amorphous InGaZnO4, O atom (bonded to 3 Ga and 1 Zn at 1.91 to 2.06 Å), sample 2, generated by quenching, no defect introduced | r2SCAN with semicore states (remark: such values missed their lab check; a learned potential made the glass) | quadrupole coupling C_Q of ¹⁷O: -2.86 MHz